First-principles data

| Formula | Space group | Case | Method | Remark | Result |
|---|---|---|---|---|---|
| O interstitial in amorphous In-Ga-Zn-O (In:Ga:Zn = 2:1:2) | - | at a site where it rests at charge 0 as a peroxide ion, with O bonded to Ga at 1.88 Å, In at 2.24 Å, and O bonded to In at 2.19 Å, In at 2.24 Å, Fermi level at the conduction band minimum, against ½O2 | DD-PBE0 | a learned potential made the glass; not checked against measurements, and a related check on crystals missed; one site in one model; includes a lasting rearrangement of the glass | ΔEf (charge -2) -1.40 eV |
| fluorinated monoclinic HfO2(-111) with 18.3 F per nm², after 4.6 exchanges per nm² of O for 2 F | - | one impact of a neutral 25 eV Ar atom, incident along the normal, on a line that passes 0.85 Å from F 2.1 Å below the top and 1.61 Å from Hf 2.9 Å below the top, slab at 0 K, at the moment of the greatest force on the projectile | r2SCAN molecular dynamics | the total energy wasn't well conserved; one trajectory, not a mean | instantaneous projectile kinetic energy 14.21 eV |
| the reaction Ir(EtCp)(chd)* → Ir(EtCp)* + chd* on Ir(111) precovered with 3.7 NH per nm² | - | 1.61 nm² cell, chd: 1,3-cyclohexadiene | RPBE//rev-vdW-DF2 | the layer has a lower arrangement that the search missed; the search may have missed a lower arrangement of the layer; DFT didn't follow the whole path | ETS − E(gas-phase reactant) 2.01 eV |
| pristine NiAl(110) | - | ordered monolayer of the carboxylic acid C13H26O2 (R-COOH → RCOO* + ½ H2, R = dodecyl), 4.33 molecules per nm², 1 per cell | optB88-vdW on rev-vdW-DF2 geometries | not checked against measurements | grafting energy per molecule from the vapour onto the ungrafted surface (favourable when negative) -3.04 eV |
| IrSi | Pnma | Zr_Si | PBEsol on r2SCAN geometries | not checked against measurements | Zr impurity formation energy, referenced to bulk Zr and bulk Si 1.08 eV |
| H-terminated diamond(110) | - | neutral S atom on C's site, 1.07 nm² cell | r2SCAN+rVV10 | this method missed its lab check; a carrier lies partly on the slab's underside; its electronic state is in doubt; the dopant has lost some of that site's bonds; the reference's carrier lies at the surface, so it depends on that one's depth | segregation energy E(atomic layer 2) − E(atomic layer 5) -2.31 eV |
| wurtzite AlN | P63mc | Os on Al's site, net spin 1 μB at charge 0 and 2 μB at charge -1 | DD-r2SCAN | such values missed their lab check | vertical emission energy for radiative capture of an electron by the defect in charge state 0 1.61 eV; vertical absorption energy for exciting an electron from the defect at charge -1 to the conduction band 3.04 eV; photon energy of vertical emission on hole capture at charge -1, if radiative 3.60 eV; optical ionization energy (vertical) for hole detrapping from charge 0 5.04 eV |
| Cu | Fm-3m | brittle cleavage along a (100) sheet of P solutes occupying Cu lattice sites, 3.92 P per nm² or 1 per 4 primitive cells of the plane, neutral cell, cut between atomic planes 1.79 Å apart | r2SCAN meta-GGA | not checked against measurements | W_sep(with P) − W_sep(pure) per P atom for rigid cleavage -0.83 eV; σ_max of the rigid traction–separation curve 20.2 GPa; relative change in maximum cleavage stress compared with the pristine crystal -14.2 % |
| Cl on O's site in amorphous In-Ga oxide (In:Ga = 1:1) | - | at an O site originally bonded to Ga at 1.83 Å, In at 2.09 Å, In at 2.10 Å | DD-PBE0 | a learned potential made the glass; not checked against measurements; one site in one model; includes a lasting rearrangement of the glass | Fermi level, counted upwards from the conduction band minimum, at which the ion takes two electrons and parts into a neutral O vacancy and a distant ion (charge +1) 0.45 eV |
| a-Si3N4 terminated by F (4.3 nm⁻²) and NH (4.3 nm⁻²) | - | F atom (bonded to W; one of 6 alike) of intact adsorbed WF6, coverage 0.86 per nm² | r2SCAN ΔSCF on r2SCAN+rVV10 geometries | its lab check passed, but had no case like this; one small patch, and a learned potential made the glass; the surface is metastable, as it has a lower form; at best metastable, as a reacted form is lower; less sure, as electrons probably drifted into a level that the hole pulls down | F 1s core-level binding energy (CLBE, from the surface's pre-adsorption vacuum level, aligned to one measured peak) 690.42 eV |
| hydrogen loss from adsorbed CH3CH2CH2CH2 (CH3CH2CH2CH2* → CH3CH2CH2CH* + H*) on the Mo/Si-terminated (110) slab of tetragonal MoSi2 | - | - | harmonic transition-state theory on rev-vdW-DF2 | this method missed its lab check on barriers | log₁₀ of the forward rate constant kf (s⁻¹) at 200 °C 7.9; log₁₀ of the forward rate constant kf (s⁻¹) at 300 °C 8.7; log₁₀ of the forward rate constant kf (s⁻¹) at 400 °C 9.4; log10 of the backward rate constant in site⁻¹ s⁻¹ at 300 °C and unit coverages 6.7 |
| cubic boron nitride | - | Cu substituting for B, total magnetization (μB): 2 for q = 0, 1 for q = -1, metastable minimum for q = 0 | DD-r2SCAN | such values missed their lab check | Franck–Condon shift dFC in charge state 0, from the geometry of charge state -1 0.40 eV; Huang–Rhys factor on the q = 0 potential energy surface, starting from the q = -1 structure 4.8; effective phonon energy ħΩ in charge state 0, along the 0/-1 configuration coordinate 64 meV; Franck–Condon shift dFC in charge state -1, from the geometry of charge state 0 0.45 eV; Huang–Rhys factor on the q = -1 potential energy surface, starting from the q = 0 structure 5.4; effective phonon energy ħΩ in charge state -1, along the 0/-1 configuration coordinate 67 meV |